Formula & Symmetry & Case & Method & Result \\
\hline
Er1 Mg2 Mn6 Ni3 & P1̄, No. 2 & - & DFT-PBE & lattice constant a 4.886 Å; lattice constant b 4.953 Å; lattice constant c 8.690 Å \\
Co1 Mo1 W1 & P3m1, No. 156 & - & EAM (force field) & shear modulus (Hill average) 45.30 GPa; Young's modulus (Hill average) 123.0 GPa; elastic constant C11 221.6 GPa; elastic constant C12 108.1 GPa; elastic constant C13 92.34 GPa; elastic constant C33 266.2 GPa \\
Cd2InVAs4 & I-4 & +1.5% biaxial strain in the (001) plane & DFT-HSE06 & energy relative to the unstrained cell 2.280 meV/atom; mean in-plane stress, positive in tension 0.924 GPa \\
Mg2 Sn1 Te4 & I4̄2m, No. 121 & - & DFT-HSE06 & calculated band gap 1.8 eV \\
VCr4Mo2 & R-3m & - & LAK & density of states within about 0.2 eV of the Fermi level 0.504 states/eV per atom \\
RbPbBi & P63mc & - & MVS & mean electron mass 0.23 electron masses \\
Ba1 Cl1 Lu1 Te2 & P4/mmm, No. 123 & - & DFT-r2SCAN & calculated band gap 1.2 eV \\
CuRu4Ni3 & P2/m & - & DFT-HSE06 & elastic Debye temperature 471.6 K \\
In2 Se5 & Cc, No. 9 & -3% uniaxial strain along [100] & r2SCAN+D3(BJ) & lattice constant a 3.974 Å; lattice constant b 15.66 Å; lattice constant c 12.35 Å; density 5.411 g/cm³; mean distance to the nearest neighbour 2.497 Å; shortest distance from In to its first shell of neighbours 2.545 Å \\
RhNi2Cu5 & C2/m & - & DFT-r2SCAN & volume 12 Å³ per atom \\
RhSBr & P3m1 & - & r2SCAN+rVV10 & shear modulus (Hill average) 21.00 GPa; Young's modulus (Hill average) 53.78 GPa; elastic constant C11 135.5 GPa; elastic constant C12 36.86 GPa; elastic constant C13 19.75 GPa \\
S4 Ta2 Te2 W1 & P3m1, No. 156 & - & GAM & calculated band gap 0.0 eV \\